Simulation summary

hybrid DFT (HSE06) run on NaInTe2 in I-42d finished: theoretical electronic band gap = 2.13 eV
AM05 run on Cd7S4Se3 in R3m, No. 160 finished: theoretical electronic band gap = 0.66 eV